Computed values

At the r2SCAN meta-GGA level, a Si vacancy with added H near the interface of HfO2/SiO2 on Si(001) (3.0 Å deep in Si, interface 1, top SiO2/Si(001) interface) (remark: one site in one model; this method missed its lab check) shows a d(Si-H), q = 0 of 1.487 Å, a harmonic wavenumber of the Si-H stretching vibration for charge state 0 of 2158 cm⁻¹, a Si-H stretch wavenumber with anharmonic correction, charge 0 of 2065 cm⁻¹, a harmonic Si-D stretching-mode wavenumber in the 0 charge state of 1553 cm⁻¹ and an anharmonic Si-D stretching frequency, charge state 0 of 1505 cm⁻¹.